Computed values

A surface C atom (bonded to 4 H; 0.7 Å above the adsorbate-free surface's top heavy atom) beside reacted atomic H (turned into CH4 (with CH3 from the slab, with no bond to the surface)) on trimethylsilylated α-cristobalite SiO<sub>2</sub>(101) (2.4 OSiMe3/nm², 2.4 OH/nm²) (areal coverage of 0.61 per square nanometer) was studied in r2SCAN+rVV10 (remark: one of several forms of this termination; other products may be lower), where its d(C–H) equals 1.09 Å.
The Sr–Y complex (Sr<sub>Hf</sub>–Y<sub>Hf</sub>) in ordered Hf<sub>0.5</sub>Zr<sub>0.5</sub>O<sub>2</sub> (Pc) (polar orthorhombic phase, Hf and Zr in alternate (001) planes, charge 0, spin 1/2, about C1 symmetry, nucleus: O with 2 Zr at 2.07 to 2.08 Å, 1 Y at 2.25 Å and 1 Sr at 2.86 Å, 2.63 Å from the atom with the most spin) was studied in r2SCAN on HSE06 geometries (remark: a lower, rearranged state exists), where its ¹⁷O quadrupole coupling constant equals 1.11 MHz and its N↑ − N↓ in the atom's Voronoi cell equals 0.065 electrons.
Within HSE06+D3(BJ), Hf on Mo's site near the interface of amorphous HfO2 on monolayer MoS2 (3.0 Å into the monolayer MoS2 from interface 2, at a site bonded to 6 S) (remark: one site in one model) is found to have a net spin magnetic moment in charge state -1 of 1 Bohr magnetons, a shortest bond distance from the Hf atom, to a neighbouring S, charge state -1 of 2.478 Å, an IAO partial charge on Hf (charge state -1) of 0.37 e and a highest Hirshfeld atomic spin density, on Mo, q = -1 of 0.20 Bohr magnetons.
Within LAK on r2SCAN geometries, an O atom (bonded to 4 Zn; 3.12 Å from the defect) at interstitial H (charge +1; as a hydroxyl; nearest metals Zn at 2.3 Å, Zn at 2.3 Å, Ga at 2.4 Å, Zn at 2.5 Å and Ga at 3.0 Å) in a-Ga-Zn-O (cation ratio Ga:Zn = 1:1) (remark: such values missed their lab check; a learned potential made the glass) is found to have an electric quadrupole coupling constant C_Q of the O-17 nucleus of -1.09 MHz.
Within r²SCAN, Mg at the (21-31) twin GB in Ru (hcp) (1.07 solute atoms/nm²) (remark: this method missed its lab check) is found to have an energy change on moving the solute from its most stable bulk Ru site to the most stable segregation site (negative if bound) of -0.85 eV.
An O atom (bonded to 2 Ga and 1 Zn; 3.71 Å from the defect) at interstitial H (charge +1; as a hydroxyl; nearest metals Ga at 2.3 Å, Ga at 2.6 Å, In at 2.7 Å, Ga at 2.8 Å and In at 3.0 Å) in In-Ga-Zn oxide (amorphous, 1:2:1 metal atomic ratio) was studied in r²SCAN (remark: not checked against measurements; a learned potential made the glass; without the cell's charged background, about 0.2 eV higher per unit of positive charge; with the core hole its sign may differ), where its initial-state chemical shift of the O 1s binding energy from its mean in the defect-free film equals 0.20 eV and its initial-state O 1s core-level binding energy shift relative to the same atom in the defect-free structure equals 0.28 eV.
one bismuth atom adsorbed on the bare (001) face of β-phase Mo<sub>2</sub>N was studied in transition-state theory on rev-vdW-DF2 (remark: the same calculation in r2SCAN+rVV10 missed its lab check on barriers), where its k<sub>hop</sub> per path along the easiest direction (T = 25 °C) equals 7.2e-13 s⁻¹, its k<sub>hop</sub> per path along the easiest direction (T = 100 °C) equals 6.4e-08 s⁻¹, its k<sub>hop</sub> per path along the easiest direction (T = 250 °C) equals 0.028 s⁻¹ and its k<sub>hop</sub> per path along the easiest direction (T = 400 °C) equals 37 s⁻¹.
Within r2SCAN+rVV10//rev-vdW-DF2, SiH3 adsorbed on Mo(321) precovered with 7.2 Cl per nm² (1.11 nm² cell) (remark: the same calculation in rev-vdW-DF2 missed its lab check on clean surfaces) is found to have a formation energy ΔE<sub>f</sub> with respect to gaseous SiH<sub>4</sub> and H<sub>2</sub> of -2.07 eV and a ΔE<sub>ads</sub> relative to the clean surface (positive = weaker adsorption) of 0.67 eV.
Within LAK on r2SCAN geometries, a Ga atom (bonded to 4 O at 1.82 to 1.90 Å) in amorphous In-Ga-Zn oxide (In:Ga:Zn = 2:3:1) (defect-free, quenched sample 3) (remark: such values missed their lab check; a learned potential made the glass; the sign means little, as η is near 1) is found to have a ⁷¹Ga quadrupolar coupling constant C_Q of 12.7 MHz.
atomic Cl adsorbed on Ni/Si-terminated NiSi(111) precovered with 1.3 iPr-amd per nm² (1.54 nm² cell, iPr-amd: N,N'-diisopropylacetamidinate) was studied in optB88-vdW//rev-vdW-DF2 (remark: the same calculation in rev-vdW-DF2 missed its lab check on clean surfaces; the clean surface's cell may differ in width), where its ΔE<sub>ads</sub> relative to the clean surface (positive = weaker adsorption) equals -0.05 eV.
Within PBEsol ΔSCF on r2SCAN+rVV10 geometries, a surface Hf atom (bonded to 6 O, and to Cl of the adsorbate; 1.3 Å below the adsorbate-free surface's top heavy atom) beside reacted SiMe2Cl2 (split into C2H6ClSi (on O) and Cl (on Hf)) on amorphous HfO<sub>2</sub> with 6.7 OH groups/nm² (areal coverage of 0.84 per square nanometer) (remark: its lab check passed, but had no case like this; one small patch, and a learned potential made the glass; its calibration, in a metal, may not carry over; other products may be lower; less sure for a transition metal in a compound) is found to have a Hf 4f7/2 core ionization energy (relative to the vacuum level of the surface with no adsorbate, calibrated using one experimental peak) of 20.99 eV.
bulk diffusion of Si in fcc Rh was studied in r²SCAN (remark: this method missed its lab check), where its relative energy of substitutional Si, referenced to the most stable Si state there equals 0.00 eV and its relative energy of the substitutional Si–vacancy pair on Rh sites, referenced to the most stable Si state there equals 1.71 eV.
A substitutional Cd dopant (Cd<sub>Hf</sub>) in Hf (P6<sub>3</sub>/mmc) was studied in r²SCAN (remark: not checked against measurements), where its dissolution energy of Cd, referenced to bulk Cd equals 0.12 eV.
InGaZnO4 (R3m) with Ge on 11.1% of the Zn sites (1.4×10²¹ cm⁻³) (crystal with Ga and Zn in separate layers, periodic array of neutral dopants, at the undoped r2SCAN lattice, site symmetry m, no spin-orbit coupling) was studied in HSE06 on r2SCAN geometries (remark: not checked against measurements), where its rms electron–defect scattering matrix element of the dopant multiplied by supercell volume Ω, for q = 0.73 Å⁻¹ at 1.51 eV from the conduction band edge equals 81 eV Å³.
Within ωB97X-D3(BJ), gaseous TiCl3(Me-amd)⁺ (doublet, cation of: trichloro(N,N'-dimethylacetamidinato)titanium) is found to have a smallest Cl–Ti–N bond angle of 88 deg, a maximum Cl-Ti-N angle of 147 deg and a θ(N–Ti–N) of 59 deg.
Within DD-PBE0 on HSE06 geometries, Hg on Si's site in 4H-SiC (P63mc) (4H polytype, charge 0, spin 1, on the hexagonal site of Si, about Cs symmetry, nucleus: Si with 4 C at 1.86 to 1.89 Å, 3.8 Å from the atom with the most spin, mean of 2 alike) (remark: rough, as it's sensitive to the k-mesh; the isotropic part lacks core polarization) is found to have an A<sub>iso</sub>(²⁹Si) of 10.7 MHz and an axial spin-dipolar term b of the ²⁹Si A-tensor (A∥ = a<sub>iso</sub> + 2b) of -0.70 MHz.
Within r2SCAN+rVV10, a C atom (in C3H9Si; bonded to 3 H and Si; one of 3 alike) of reacted SiMe3Cl (split into C3H9Si (on O) and Cl (on Zr)) on clean (001)-oriented monoclinic ZrO<sub>2</sub> surface (areal coverage of 0.93 per square nanometer) (remark: the surface is metastable, as it has a lower form; other products may be lower) is found to have a shortest C–H bond length of 1.09 Å, a distance from C to its farthest bonded H neighbor of 1.10 Å, a d(C–Si) of 1.87 Å and a height h above the top non-H atom of the adsorbate-free slab of 2.5 Å.
The C–F complex (C<sub>O</sub>–F<sub>O</sub>) in cubic In<sub>2</sub>O<sub>3</sub> (charge 0, spin 1/2, about C1 symmetry, nucleus: F with 2 In at 2.16 to 2.19 Å, part of the defect, 3.0 Å from the atom with the most spin) was studied in HSE (remark: this charge is never the stable one; in a test radical the isotropic part was over 25% off the all-electron value), where its ¹⁹F principal hyperfine coupling constant (smallest in magnitude) equals -3.42 MHz, its intermediate-magnitude principal value of the ¹⁹F hyperfine tensor equals -5.17 MHz, its largest-magnitude principal value of the ¹⁹F hyperfine tensor equals 24.9 MHz and its core-polarisation correction to a<sub>iso</sub>(¹⁹F) equals -4.51 MHz.
Within HSE06 on r2SCAN+rVV10 geometries, tetragonal (P42/nmc) HfO<sub>2</sub> co-doped with 9.38 at.% Al and 9.38 at.% V (cation basis) (fully relaxed, single Hf<sub>26</sub>Al<sub>3</sub>V<sub>3</sub>O<sub>64</sub> SQS) (remark: not checked against measurements; the tetragonal cell is distorted, and is tetragonal only on average) is found to have a calculated band gap E<sub>g</sub> (counting any defect levels) of 3.6 eV.
One He atom in amorphous Si<sub>30</sub>B<sub>8</sub>O<sub>72</sub> (borosilicate glass, 4 B : 15 Si) was studied in r2SCAN+rVV10 (remark: not checked against measurements; the glass is a bond-switching model), where its energy of solution at the energetically preferred site (w.r.t. the free gas, negative means bound, median of 5 model cells) equals -0.04 eV and its median solution energy over 5 cells with zero-point correction (most favourable site in each, relative to the free gas, negative if bound) equals -0.03 eV.
Ti-doped polar orthorhombic Hf<sub>0.75</sub>Zr<sub>0.25</sub>O<sub>2</sub> (Pca2₁) with Ti on 3.12% of cation sites (stress-free, one SQS (Hf<sub>23</sub>Zr<sub>8</sub>TiO<sub>64</sub>), homogeneous switching, polar layers become spacers and spacers become polar) was studied in r2SCAN+rVV10, where its mean anion displacement between the two polarization states, relative to the cations equals 0.571 Å and its effective anion charge averaged over the switching path equals -1.96 e.
Within r2SCAN+rVV10, the band of the Si-N stretch of NH2 bonded to Si (mixed with the motion of the slab's own bonds; 5 modes per cell) at the reacting site before the step Ru(dmbd)(CO)3 → Ru(dmbd)(CO)2* + CO (dmbd = 2,3-dimethylbutadiene) on (0001) surface of β-Si<sub>3</sub>N<sub>4</sub> bearing 6.0 NH<sub>2</sub> and 6.0 NH per square nanometer (simulation cell of 1.5 nm²) (remark: not checked against measurements) is found to have an IR intensity per cell with the field normal to the surface of 110 km/mol.
Si<sub>0.5</sub>Ge<sub>0.5</sub>(100)-(2×1) with one H per dimer atom, at an adsorbed HCl amount of 2.4 nm⁻² (cell area 1.23 nm²) was studied in HSE06//r2SCAN+rVV10 (remark: a rebuilt layer, which a real surface needn't reach; one random arrangement of the alloy; r2SCAN+rVV10 missed its lab check on level shifts), where its valence band maximum of the slab's upper half relative to vacuum equals -5.63 eV and its conduction band edge of the slab's upper half on the absolute (vacuum) scale equals -3.62 eV.
The reaction O-MoF5* + H2O → O-MoF4(OH)* + HF (co-reactant's ligand exchange; following O-H* + MoF6 → O-MoF5* + HF; the grafted Mo is bonded to one O and one OH of the surface) on amorphous InGaZnO<sub>4</sub> with 6.9 OH/nm² (surface supercell of 1.16 nm²) was studied in r2SCAN+rVV10 (remark: this method missed its lab check on barriers; a higher saddle may lie on the way; one patch of a glass that a learned potential made; the saddle may be that of another motion), where its transition-state energy relative to the adsorbed state equals 0.76 eV, its saddle-point energy relative to the separated reactants equals -0.28 eV, its energy barrier of the reverse surface reaction, from adsorbed products equals 0.36 eV and its energetic span δE, max(E<sub>j</sub> − E<sub>i</sub>) with state j after state i, desorption included equals 1.25 eV.
Within HSE, an interstitial H atom near the interface of a Si<sub>2</sub>N<sub>2</sub>O layer on Si(001) (1.3 Å on the Si side of interface 2, coordinated by 2 Si at charge +1 and by 1 Si at charge -1) (remark: one site in one model; this method missed its lab check) is found to have a defect level (+1/-1) above E<sub>V</sub> of silicon of 0.71 eV, an E<sub>CBM</sub>(Si) − ε(+1/-1) of 0.41 eV, a thermodynamic charge-state transition energy (+1/-1) measured from the valence band top of amorphous Si<sub>2</sub>N<sub>2</sub>O of 2.50 eV and an energy from the +1/-1 transition level up to the amorphous Si<sub>2</sub>N<sub>2</sub>O CBM of 2.51 eV.
A Ga atom (bonded to 4 O; to 5 O without the defect; 2.22 Å from the defect) at an O vacancy (charge +2; the missing O was bonded to 1 In and 2 Ga; nearest metals In at 1.9 Å, Ga at 2.2 Å, Ga at 2.7 Å, Ga at 3.4 Å and Ga at 3.5 Å) in amorphous In-Ga-Zn oxide (In:Ga:Zn = 3:2:1) was studied in LAK on r2SCAN geometries (remark: such values missed their lab check; a learned potential made the glass; includes a lasting rearrangement of the glass), where its ⁷¹Ga quadrupolar coupling constant C_Q equals 19.2 MHz.
the loss of one H atom from adsorbed CH<sub>3</sub>CHCH<sub>2</sub> to the Ir(211) surface, leaving CH<sub>2</sub>CHCH<sub>2</sub>* and H*, at a CO precoverage of 7.3 per nm² (A = 1.09 nm²) was studied in harmonic transition-state theory on r2SCAN+rVV10//rev-vdW-DF2 (remark: the same calculation in rev-vdW-DF2 missed its lab check on clean surfaces' barriers; the layer has a lower arrangement that the search missed; the barrier may be too high, as the path starts above the reactants' lowest state; the layer rearranges into a higher form than its reference, and a lower one may exist; any barrier to entering the layer is left out), where its log10 of the reactive uptake coefficient at 300 °C, excluding site blocking by the layer equals 0.0.
Within PBEsol ΔSCF on r2SCAN+rVV10 geometries, a Cl atom (bonded to W) of intact adsorbed WCl5 on clean (100) surface of TiN (areal coverage of 0.86 per square nanometer) (remark: not checked against measurements; a charge-transfer final state, so the main line may lie higher) is found to have a BE(Cl 2p3/2) + Φ(adsorbate-free surface) − BE(Cl 2p3/2, Cl bonded to H in HCl gas) of -6.74 eV.
Within r2SCAN+rVV10, a surface Ti atom (bonded to 5 O, and to Cl of the adsorbate; 0.8 Å below the adsorbate-free surface's top heavy atom; one of 2 alike) beside intact adsorbed SiH2Cl2 on clean anatase TiO<sub>2</sub>(101) surface (areal coverage of 0.86 per square nanometer) (remark: at best metastable, as a reacted form is lower) is found to have a shortest Ti–O bond length of 1.79 Å, a distance from Ti to its farthest bonded O neighbor of 2.03 Å and a r(Ti_surf–Cl_ads) of 2.95 Å.
K replacing Al (K<sub>Al</sub>) in MgAl<sub>2</sub>O<sub>4</sub> spinel was studied in HSE, where its nearest-neighbour K–O distance, charge state +2 equals 2.26 Å, its displacement of K from the lattice site in charge state +2 equals 0.23 Å, its nearest-neighbour K–O distance, charge state +1 equals 2.25 Å, its displacement of K from the lattice site in charge state +1 equals 0.22 Å, its nearest-neighbour K–O distance, charge state 0 equals 2.25 Å and its displacement of K from the lattice site in charge state 0 equals 0.19 Å.
Within G0W0@ωB97X-D3(BJ)//ωB97X-D3(BJ), gaseous MoCl5(NHMe2) (name: pentachloro(dimethylamine)molybdenum) (remark: not checked against measurements) is found to have an electron binding energy of occupied level 1, numbered downward from the highest with degenerate levels taken together of 9.0 eV, an electron binding energy of occupied level 2, numbered downward from the highest with degenerate levels taken together of 10.3 eV, an electron binding energy of occupied level 3, numbered downward from the highest with degenerate levels taken together of 10.6 eV, an electron binding energy of occupied level 4, numbered downward from the highest with degenerate levels taken together of 11.0 eV, an electron binding energy of occupied level 5, numbered downward from the highest with degenerate levels taken together of 11.1 eV and an electron binding energy of occupied level 6, numbered downward from the highest with degenerate levels taken together of 11.2 eV.
A surface Zn atom (bonded to 3 O, and to I of the adsorbate; 0.1 Å below the adsorbate-free surface's top heavy atom; one of 2 alike) beside reacted SiH2I2 (split into H2ISi (on O and Zn) and I (on Zn)) on ZnO(10-10) (wurtzite, clean surface) (areal coverage of 0.75 per square nanometer) was studied in r2SCAN+rVV10 (remark: other products may be lower), where its shortest Zn–O bond length equals 1.91 Å, its distance from Zn to its farthest bonded O neighbor equals 1.98 Å and its r(Zn_surf–I_ads) equals 2.71 Å.